formula, symmetry, system, method, remark, result
NaYO2, R-3m, -, DFT-PBE, -, static relative permittivity 15
NaBiTi2O6, R3, -, MACE-MPA-0 (machine-learned potential), -, average volume per atom 12 Å³ per atom
TiSiO4, Cmmm, -, DFT (LDA), doubtful: it includes the strain energy of another functional's geometry, formation enthalpy -3.2 eV/atom
CsNiCl3, P63/mmc, [0001] axis strained uniaxially by -1.2%, DFT-r2SCAN, -, average strain perpendicular to the loading direction 0.216 %